First-principles data

ScInS2, (11-20) film, about 7 Å thick (on the ordered crystal's own axes) | r²SCAN | ionization energy: 5.1 eV
Hf2Pt12AlGa (space group I4/mmm) | r²SCAN | atomic volume: 15 Å^3/atom
V2AgO6 (space group P-1), neutral Ag vacancy, 36-atom cell, from the pure elements | GGA-PBEsol | E_form: 1.5 eV
Ga6P2AsSb3 (space group P1), neutral Ga interstitial, 24-atom cell | HSE | computed largest gap near E_F: 0.668 eV | computed E_gap (HOMO-LUMO): 0.000 eV